H in an interstitial position (H$_\text{i}$) in trigonal LuSc$_2$P$_3$ (P$\bar{3}$m1) was studied in r²SCAN, where its binding energy of one added H atom equals -0.73 eV, its volume that one added H atom takes up equals 1.6 Å³ and its change of the cell's net moment with one H atom added equals 0.00 μB.

The (112) face of monoclinic LiCuZnTe$_2$ (Cm) was studied in r²SCAN, where its surface energy equals 0.2 J/m².

The (010) face of orthorhombic NdErNi (Cmcm) (ISPIN = 1) was studied in r²SCAN, where its work function equals 2.5 eV.

Within r2SCANh, Sr16W7PoO40 (P1) is found to have a volume of 14 Å³ per atom.